- tetragonal CoLuOP in P4/nmm, +1.5% (001) biaxial strain: PBEsol (remark: without LO-TO splitting) highest zone-center phonon 547 cm-1